DFT results

Within HISS, the (11$\bar{2}$0) face of cesium indium vanadium chloride (CsInVCl$_6$) (space group P312) (slab thickness = 6.5 Å) (remark: not the ground state) is found to have an ionization energy of 6.79 eV.
A free-standing 2D crystal of YTeBr (space group Pmmn) (1 monolayer) was studied in HSE06+D3, where its ionization energy equals 5.96 eV.
K$_2$MnCl$_4$Br$_2$ (101) (space group I4/mmm) (slab thickness = 22.6 Å) was studied in vdW-DF-C09, where its ionization energy equals 6.16 eV.
A free-standing 2D crystal of In$_2$GaTeSe$_2$ (space group Cm) (2 layers thick) was studied in LDA (remark: doubtful), where its ionization energy equals 5.25 eV.
A free-standing 2D crystal of Bi$_2$Sb$_2$S$_3$Se$_3$ was studied in r2SCAN (remark: doubtful), where its ionization energy equals 5.63 eV.
Within HSE06, the (100) surface of Sc4TiO4Se4 (space group C2/m) (19.7 Å film) is found to have an ionization energy of 4.08 eV.
Within PBEsol, the (001) surface of pyrite-type FeTe2 (space group Pa-3) (6.2 Å film) is found to have an ionization energy of 4.63 eV.
Within HISS, a free-standing 2D crystal of indium zirconium iodide (In$_2$ZrI$_6$) (space group R$\bar{3}$) (3 layers thick) is found to have an ionization energy of 6.14 eV.
A free-standing 2D crystal of Te$_2$O$_3$F$_2$ (space group P$\bar{1}$) (2 layers thick) was studied in TASK, where its ionization energy equals 7.46 eV.
The (100) face of magnesium zinc selenide (MgZnSe$_2$) (space group Pmn2$_1$) (slab thickness = 10.2 Å) was studied in PBEsol, where its ionization energy equals 5.94 eV.
The (11-20) surface of CdZn2S2Te (space group P3m1) (6.1 Å film) was studied in r2SCAN+D3(BJ), where its ionization energy equals 5.77 eV.
Within PBEsol, the (010) face of magnesium cadmium zinc sulfide (Mg$_2$CdZnS$_4$) (space group Cm) (slab thickness = 8.0 Å) is found to have an ionization energy of 6.33 eV.
Within HSE06, the (010) surface of LiC2HO2 (space group P-1) (4.7 Å film) is found to have an ionization energy of 7.10 eV.
A free-standing 2D crystal of ScSiSe$_3$ was studied in PBEsol, where its ionization energy equals 6.09 eV.
The (11-20) surface plane of KZn4P3 (space group #166) (slab thickness = 8.0 Å) was studied in r2SCAN, where its ionization energy equals 4.40 eV.
Within HSE06, the (001) face of marrite (AgPbAsS$_3$) (slab thickness = 3.6 Å) is found to have an ionization energy of 5.66 eV.
Within r2SCAN+D3(BJ)-ATM, the (010) face of cesium rubidium indium oxide (CsRbIn$_2$O$_2$) (space group Cm) (slab thickness = 5.3 Å) (remark: doubtful: the cells may differ in a second way, such as a distortion that only some of them made, so their differences needn't come from the stated change) is found to have an ionization energy of 2.89 eV.
The (100) surface of Cd2ZnS2Te (space group Imm2) (8.3 Å film) was studied in sX-LDA, where its ionization energy equals 6.10 eV.
Within HISS, the (010) face of magnesium yttrium hafnium oxide (MgY$_2$HfO$_6$) (space group P2$_1$/c) (slab thickness = 11.3 Å) is found to have an ionization energy of 7.40 eV.
Within HSE06, the (010) face of sodium lithium telluride (NaLiTe) (space group Pnma) (slab thickness = 4.6 Å) is found to have an ionization energy of 4.76 eV.
Within HSE06, the (11$\bar{2}$0) face of sodium silver iodide (Na$_4$AgI$_5$) (space group R$\bar{3}$m) (slab thickness = 8.9 Å) is found to have an ionization energy of 6.09 eV.
A free-standing 2D crystal of LuSbI$_6$ (space group C2) (3 layers thick) was studied in r2SCAN+D3(BJ), where its ionization energy equals 6.32 eV.
Within r2SCAN, a (010) slab of Pb4SSeTe2 (space group C2/m, No. 12) (slab thickness = 4.4 Å) is found to have an ionization energy of 4.93 eV.
A free-standing 2D crystal of AlSCl was studied in r2SCAN (remark: doubtful), where its ionization energy equals 8.20 eV.